Calculated properties

reaction Ta(CH3C(CH2)(CH3)N)(N(CH3)2)3* → Ta(N(CH3)2)3* + CH3C(CH2)(CH3)N* on Si-terminated TaSi2(10-12)
functional: rev-vdW-DF2
remark: this method puts whole depositions too far uphill
energy change of the surface reaction, each species adsorbed on its own: -1.46 eV

Au (Fm-3m), cleavage through a sheet of Sn on Au sites in the (111) plane, 3.39 Sn per nm² or 1 per 4 primitive cells of the plane, neutral cell, cut between atomic planes 2.38 Å apart, with Sn in the crystal before cleaving
functional: r2SCAN
net Bader charge of tin: 0.88 e
shortest tin-gold distance: 2.917 Å
sheet-normal dilatation: 0.16 Å

F substituting for one Al atom at a depth of 2.1 Å in Al/Ru-terminated RuAl(110)
functional: r2SCAN+rVV10 on rescaled rev-vdW-DF2 geometries
remark: the same calculation in rev-vdW-DF2 missed its lab check on pure metals; the slab may have a lower magnetic state
F_Al defect formation energy with chemical potentials fixed by gas-phase HF minus ½ H2 for F and the elemental solid for Al: 5.72 eV
E_segr from a like site at 4.2 Å depth to this site (negative if exothermic): -0.19 eV

thermal ALD of Ir on Ir(111) from Ir(MeCp)(chd), then O3, doses: 10 Pa for 2 s then 100 Pa for 10 s, with 5 s purges, chd: 1,3-cyclohexadiene
functional: a mean-field microkinetic model on rev-vdW-DF2 (worse than guessing on published processes)
remark: this model missed its lab check; the model has no sink for the precursor's carbon, so any that stays limits growth; no sign that the precursor is stable; saturation is unsure, as dense layers rebuild the surface; rests on which adsorbates are assumed to crowd each other; the precursor may go on decomposing, so the real window may end far lower; the film may be impure
T_max of the ALD window (temperature scan from 50 to 400 °C): 375 °C

gas-phase dissociation Ru(CO)2(PMe3)⁺ → Ru(CO)2 + PMe3⁺
functional: ωB97M-V//ωB97X-D3(BJ)
remark: not checked against measurements
ΔE_diss(0 K): 3.54 eV

amorphous 1:3:6 indium-gallium-zinc oxide, O atom (neighbours Ga at 1.82 Å (which has 4 O), Zn at 1.92 Å (2 O), In at 2.07 Å (5 O); 3.2 Å from the defect) at an O vacancy (charge +1; the missing O was bonded to 1 Ga and 3 Zn; nearest metals Zn at 1.7 Å, Zn at 1.7 Å, Zn at 2.5 Å, Ga at 2.8 Å and Zn at 3.1 Å)
functional: LAK on r2SCAN geometries
remark: not checked against measurements; a learned potential made the glass; this form is never the stable one in HSE06
¹⁷O isotropic hyperfine coupling constant: -49.7 MHz
oxygen-17 principal hyperfine parameter A of smallest magnitude: -41.9 MHz
principal ¹⁷O HFCC (middle in magnitude): -42.2 MHz
largest-magnitude principal value of the ¹⁷O hyperfine tensor: -65.1 MHz

gaseous InH(OH)2⁺, doublet, rearranged, cation of: hydridodihydroxoindium
functional: ωB97X-D3(BJ)
zero-point vibrational energy: 1.009 eV
lowest harmonic wavenumber ν̃_min: 109 cm⁻¹
highest harmonic frequency: 3876 cm⁻¹

additional H2O unit in noncrystalline InGaZnO4 (present as the molecule or as two hydroxyl species), at a site beside a void where it rests at charge 0 as two hydroxyls, with O bonded to Zn at 2.01 Å, Zn at 2.06 Å, In at 2.20 Å, and O bonded to Ga at 2.02 Å, In at 2.12 Å, Fermi level at the conduction band minimum, against water vapour
functional: r2SCAN
remark: a learned potential made the glass; not checked against measurements, and a related check on crystals missed; without dispersion; one site in one model
formation energy in charge state 0: -1.14 eV